Compound	Symmetry	Case	Theory	Remark	Effective mass of electrons [mₑ]
K5CuSb2	R-3m	-	LDA	-	0.18
ordered Mo₀.₂₅W₀.₇₅S₂	Imm2, #44	(010) biaxial strain, ε = -2%	PBE+D3(BJ)	doubtful	0.47
TiSi₄C₅	R3m, #160	-	PBE	-	0.54
Al₃InP₂As₂	Pm, #6	-	MS2	-	0.34
In₂BAlN₄	Cm, #8	-	PBE	-	0.14
Ge₃N₄	P31c, #159	(0001) biaxial strain, ε = +4.5%	LDA	-	0.22
SnHf₂S₃Se₃	-	two-dimensional (2D) nanosheet, strained +1.5% along both in-plane axes	PBE	-	0.40
Na2PtO6	R-3	at 1.5 GPa	PBEsol	doubtful	1.04